Computed values

Within r2SCAN+rVV10, the reaction BuPO3H2 → O2P(OH)Bu* + H* (by O-H scission, opening one of the surface's Si-O bonds; BuPO3H2 = butylphosphonic acid) on SiOCH, modeled as methylated amorphous SiO₂ with 2.8 Si-CH₃ and 1.4 OH per nm² (1.45 nm² cell) (remark: one patch of a glass that a learned potential made; the slab may have a lower form) is found to have a length of the new H-O bond in the product of 1.01 Å and a length of the new O-Si bond in the product of 1.68 Å.